With rev-vdW-DF2, we obtain for the elementary step Al(CH3)2Cl* → Al(CH3)Cl* + CH3* on Al3Sc(111) (Al/Sc termination) precovered with 2.5 acetylacetonate per nm² (2.03 nm² cell, acac: acetylacetonate) (remark: the barrier may be too high, as the path starts above the reactants' lowest state) an aluminum-carbon distance in the activated complex (bond being broken) of 2.45 Å, an imaginary frequency of the transition state (magnitude, rigid slab) of 140 cm⁻¹, a net Bader charge of the adsorbate at the transition state of -1.17 e and a ΔE_ZPE‡ for the forward reaction of -0.04 eV.
With rev-vdW-DF2, we obtain for the reaction Al(iPr-amd)(CH3)2* → Al(iPr-amd)(CH3)* + CH3* on Al-terminated Ni2Al3(10-11) (iPr-amd: N,N'-diisopropylacetamidinate) (remark: the barrier may be too low, as DFT didn't follow the whole path; the barrier may be far too high, as the path may not begin at the reactant's lowest pose) an aluminum-carbon distance in the activated complex (bond being broken) of 2.54 Å, an imaginary frequency of the transition state (magnitude, rigid slab) of 61 cm⁻¹, a net Bader charge of the adsorbate at the transition state of -1.16 e and a ΔE_ZPE‡ for the forward reaction of 0.04 eV.